DFT results

EAM (force field) predicts that orthorhombic Co$_{3}$Pd (space group Imm2) (remark: without LO-TO splitting) has a maximum zone-center phonon frequency (no LO-TO splitting) of 291 cm-1.
DFT (r2SCAN) predicts that rhombohedral CaPuO$_{4}$ (space group R$\bar{3}$m) has a highest spin moment of any atom of 2.638 Bohr magnetons.
DFT (LDA) gives SnGe3Se3Te (space group Pm) a m$_{h}$* (harmonic average over directions) of 0.356 m_0.
optB86b-vdW predicts that α-lead monoxide (space group P4/nmm) (sheared by +6.75% between the [100] and [001] axes) has a m$_{e}$* of 0.32 m_0.
PET-MAD-S 1.6 (machine-learned potential) gives cubic ZrIn$_{6}$ (space group Fm$\bar{3}$m) an average volume per atom of 25.2 Å^3/atom.
hybrid DFT (HSE06) gives KLiAuAs (space group R3m) a density of electronic states g(E) within roughly 0.2 eV on either side of the Fermi level of 0.026 states/eV per atom.
PET-OMat-S (machine-learned potential) gives hexagonal CrGa$_{2}$ (space group P6/mmm) a heat of formation of 0.18 eV atom⁻¹.
DFT-PBEsol gives RuRhNi2Cu8 (space group I4/mmm) a c$_{33}$ of 224.6 GPa, a c$_{44}$ of 113.8 GPa, a highest spin moment of any atom of 0.518 Bohr magnetons, a Poisson's ratio ν$_{H}$ in the Hill approximation of 0.352, a speed of sound (longitudinal, polycrystalline) of 5.336 km s⁻¹ and a polycrystalline transverse sound velocity of 2.549 km s⁻¹.
rev-vdW-DF2 predicts that TaVS2Se2 (space group R3m) has a heat of formation of -0.93 eV atom⁻¹.
MEAM (force field) predicts that MnFe5Ni6 (space group Cmmm) (remark: without LO-TO splitting) has a maximum zone-center phonon frequency (no LO-TO splitting) of 270 cm-1.
TASK gives orthorhombic SrPd$_{5}$Ge$_{2}$ (space group Immm) (external pressure of 9 GPa) a density of electronic states g(E) within roughly 0.2 eV on either side of the Fermi level of 0.353 states/eV per atom.
DFT (r2SCAN) predicts that tetragonal AgCo$_{4}$ (space group I4/m) ((001) plane strained biaxially by -1.5%) has a density of electronic states g(E) within roughly 0.2 eV on either side of the Fermi level of 0.790 states/eV per atom, a near-E$_{F}$ spin polarization of -68.74 % and a highest spin moment of any atom of 1.881 Bohr magnetons.
PET-MAD-S 1.6 (machine-learned potential) predicts that C40 chromium disilicide (space group P6$_{2}$22) (under uniaxial strain of -2% in the [11$\bar{2}$0] direction) has a ΔE vs. the undeformed cell of 5.588 meV/atom and an applied uniaxial stress (σ > 0 for tension) of -7.823 GPa.
SevenNet-0 (machine-learned potential) predicts that tetragonal Hf$_{2}$Rh (space group I4/mmm) has a bulk elastic modulus of 157 GPa.
MACE-MPA-0 (machine-learned potential) gives monoclinic BaSeP$_{2}$O$_{8}$ (space group C2/m) ((001) plane strained biaxially by -4.5%) an average volume per atom of 13.7 Å^3/atom.
BLYP gives rhombohedral Ti$_{2}$PtNiSi$_{2}$ (space group R3m) a heat of formation of -0.80 eV atom⁻¹.
B3PW91 gives triclinic W$_{4}$S$_{6}$TeSe (space group P1) a theoretical electronic band gap of 1.89 eV.
DFT (LDA) predicts that tetragonal RbKCu$_{2}$F$_{6}$ (space group I422) (external pressure of 4 GPa) (remark: doubtful) has a magnetization M of 0.20 μB per atom.
HSE06+D3(BJ) gives C5H4N2S2 (space group P21/m) (remark: doubtful) a m$_{h}$* (harmonic average over directions) of 3.184 m_0.
DFT-PBEsol gives orthorhombic TaAsSe (space group Immm) a density of electronic states g(E) within roughly 0.2 eV on either side of the Fermi level of 0.533 states/eV per atom.
DFT-PBEsol gives monoclinic Ag$_{2}$CuSn$_{9}$ (space group C2/m) (remark: without LO-TO splitting) a maximum zone-center phonon frequency (no LO-TO splitting) of 162 cm-1.
TM gives trigonal ScGa$_{5}$B$_{2}$N$_{8}$ (space group P3m1) (using the ScAl$_{5}$B$_{2}$N$_{8}$ cell parameters) a m$_{h}$* (harmonic average over directions) of 0.728 m_0.
WC predicts that orthorhombic Sr$_{2}$Ca$_{2}$SiGe (space group Imma) ((001) plane strained biaxially by +3%) has a m$_{h}$* (harmonic average over directions) of 0.474 m_0.
DFT-PBEsol predicts that monoclinic Pb$_{3}$Ge$_{5}$Se$_{2}$Te$_{6}$ (space group Cm) (remark: doubtful: the gap is so narrow that the bands may be inverted) has a m$_{e}$* of 0.25 m_0.
DFT-PBEsol predicts that chalcopyrite CuBSe2 (space group I-42d) (at 6 GPa) has an average volume per atom of 15.8 Å^3/atom.
DFT-PBEsol gives monoclinic Pb$_{2}$SnZnS$_{4}$ (space group Pm) a m$_{e}$* of 0.49 m_0.
SevenNet-0 (machine-learned potential) predicts that rhombohedral LiTiPb$_{2}$O$_{6}$ (space group R3) (uniaxial strain ∥ [1$\bar{1}$00]: +3%, transverse dimensions constant) has a ΔE vs. the undeformed cell of 5.617 meV/atom and an applied uniaxial stress (σ > 0 for tension) of 4.563 GPa.
DFT-PBEsol gives tetragonal IrNiCu$_{3}$Al$_{5}$ (space group P4mm) a density of electronic states g(E) within roughly 0.2 eV on either side of the Fermi level of 0.303 states/eV per atom, a c$_{12}$ of 135.8 GPa and a c$_{44}$ of 110.8 GPa.
DFT-PBEsol predicts that tetragonal Y$_{3}$ZrIr$_{2}$Rh$_{2}$ (space group P4mm) has a heat of formation of -0.80 eV atom⁻¹.
rVV10 gives hexagonal UCuGe (space group P$\bar{6}$m2) a magnetization M of 0.96 μB per atom.
TM gives hexagonal Hf$_{4}$AuCdC$_{2}$ (space group P$\bar{6}$m2) (using the Hf$_{4}$AuZnC$_{2}$ cell parameters) a theoretical electronic band gap of 0.00 eV.
DFT (r2SCAN) gives Fe3Co2 (space group P-3m1) (-1.5% biaxial strain in the (0001) plane) a magnetization M of 2.36 μB per atom.